First-principles data

TlBa6Sr6(O2)13 (P-1) was studied in r2SCAN meta-GGA, where its formation energy equals -1.9 eV per atom.

triclinic cadmium platinum selenide Cd23PtSe24 (P-1) was studied in HSE06 hybrid DFT, where its formation energy equals -0.6 eV per atom.